First-principles data

crystal; functional; remark; log10(k_des/s⁻¹) at 200 °C; log10(k_des/s⁻¹) at 300 °C; log10(k_des/s⁻¹) at 400 °C
cyclo-CH₂CH₂CH₂CH₂CH₂CH₂ adsorbed on Mo(321); detailed balance with unit sticking on rev-vdW-DF2; this method missed its lab check on binding energies; 8.6; 9.8; 10.6
MoOBr4 adsorbed on Si-terminated tetragonal MoSi2(112); detailed balance with unit sticking on r2SCAN+rVV10//rev-vdW-DF2; "the same calculation in rev-vdW-DF2 missed its lab check on binding energies; the surface itself rearranges; some starts fell apart, so it may be short-lived"; -24.1; -16.9; -11.8